Computed values

We ran DD-r²SCANH on YVO4 (I41/amd) and found that its computed largest gap near EF is 5.562 eV and its computed E_LUMO − E_HOMO is 5.562 eV. Experimentally, YVO4 (I41/amd) has a band gap of 3.8 eV.
When the (111) surface of Mn2Rh6B (Fm-3m) (17.9 Å film) is calculated with HSE06, the DOS near EF (about ±0.2 eV) is 0.470 states/eV per atom, the near-EF spin polarization is -1.57 % and the maximum local spin moment is 4.544 Bohr magnetons.
We ran LDA on the tetragonal Y-Rh-Ga compound YRh2Ga2(100) surface (P4/nmm) (4.2 Å thick layer) (remark: doubtful: it includes the strain energy of another functional's geometry) and found that its specific surface energy is 1.61 J/m^2.
When hexagonal Sc-Au-Ga compound ScAuGa (P63/mmc) is calculated with BEEF-vdW, the DOS near EF (about ±0.4 eV) is 0.639 states/eV per atom.
We ran r2SCAN on a neutral Nb vacancy in Ti3Nb2Al2C3 (R-3m) (40-atom cell) and found that its average outward displacement of the defect's nearest neighbors is 0.018 Å and its largest displacement of a host atom is 0.085 Å.
When the point defect Al_{Zn} in tetragonal Sc-Co-Zn compound Sc4Co3Zn (P4/mmm) (1 in every 4 substituted) is calculated with PBEsol (remark: doubtful), the substitution energy E_sub is -0.15 eV.
When the neutral point defect V_{O} (4-fold site) in tetragonal Sr2ZrTiO6 (strontium zirconium titanium oxide) (I4/m) (30-site supercell) is calculated with r2SCAN (remark: doubtful: the moment doesn't fit the electron count, so bands are partly filled on this k-mesh), the computed largest gap near EF is 2.082 eV and the computed E_LUMO − E_HOMO is 0.000 eV.
When Co3Pd (I4/mmm) is calculated with HSE06, the computed energy gap is 0.00 eV.
When monoclinic ScNbFeSiGe (Cm) is calculated with r2SCAN, the DOS near EF (about ±0.4 eV) is 0.691 states/eV per atom and the ΔE_mix vs. C2/m ScNbFeSi2 and C2/m ScNbFeGe2 is 3.525 meV per atom.
We ran r2SCAN on rhombohedral Zr-Mn-Zn-Cu compound ZrMnZn3Cu (R3m) and found that its ΔEf is -0.20 eV per atom.
When monoclinic CaPtGe (calcium platinum germanide) (P21/c) is calculated with PBEsol, the Debye temperature (elastic) is 230.9 K.
We ran r2SCAN on the (001) surface of NiAuSn4 (P21/c) (9.9 Å film) and found that its E_vac − EF is 4.40 eV.
When the (110) surface of BaZrWN4 (P21/m) (8.0 Å film) is calculated with optB86b-vdW (remark: doubtful: the cells may differ in a second way, such as a distortion that only some of them made, so their differences needn't come from the stated change), the E_vac − E_CBM is 2.11 eV.
When the point defect Ni_{Au} (14-fold site) in tetragonal Ca-Y-Au compound CaY2Au3 (P4/mmm) (1 in every 12 substituted) is calculated with PBEsol, the DOS near EF (about ±0.4 eV) is 0.609 states/eV per atom.
When monoclinic In3Ga2P4Sb (Cm) is calculated with MACE-MPA-0 (machine-learned potential), the lowest Γ-point phonon frequency excluding acoustic modes (imaginary reported as negative) is 52.51 cm⁻¹.
When the hexagonal Sr-Au-Ga compound SrAu2Ga(11-20) surface (P63/mmc) (11.3 Å thick layer) is calculated with HSE06, the computed energy gap is 0.00 eV.